CdHg2Te3 [Imm2], (010) surface, 13.8 Å film | revPBE+D3(BJ) | EA 4.11 eV
WSSe [R3m], sheet, 2 layers | SCAN (remark: doubtful) | EA 3.37 eV
CdPbTe₂ [R3̄m, No. 166], (112̄0) facet, 8.8 Å thick layer | optB86b-vdW | EA 4.34 eV
HfGeO₄ [Cmmm, No. 65], (1 0 0) facet, 6.5 Å thick layer | DFT (LDA) | EA 6.59 eV
hexagonal La₂O₂S, (112̄0) facet, 8.0 Å thick layer | DFT-PBEsol | EA 1.73 eV
α-quartz SiO2 [P3121], (0001) surface, 5.5 Å film | HSE06@PBE | EA 4.48 eV [measured: SiO2 (amorphous): electron affinity = 0.9 eV (298 K)]
Mg3Zn2O5 [Immm], (010) surface, 8.6 Å film | DFT-PBE | EA 2.81 eV
CrOCl, Sn-on-Cr substitution in a sheet, 1 in every 8 substituted | PBE+U (remark: doubtful) | EA 4.98 eV
ZnHgCdTe₃ [Imm2, No. 44], (0 1 0) facet, 9.2 Å thick layer | DFT (LDA) | EA 4.39 eV
Zn₂SSe [R3m, No. 160], (112̄0) facet, 7.8 Å thick layer | DFT-PBE | EA 3.59 eV
InP, (110) film, about 10 Å thick, with N for the outermost P | r2SCAN+rVV10 | EA 4.72 eV
zinc-blende SiGe, (1 1 0) facet, 5.9 Å slab, dangling bonds saturated with H | DFT-r2SCAN | EA 3.09 eV
Al₅P₃Sb₂ [R3m, No. 160], (112̄0) facet, 8.2 Å thick layer | DFT-PBE | EA 4.23 eV
PbHfS3 [Pnma], (010) surface, 7.6 Å film | DFT-PBE | EA 4.33 eV
Ga₂SeS [P6₃mc, No. 186], 2D slab, number of layers: 4 | r2SCAN+D3(BJ) (remark: doubtful) | EA 3.59 eV
Ca₂SrPBi [P4/mmm, No. 123], (1 1 0) facet, 9.2 Å thick layer | DFT-PBE | EA 3.39 eV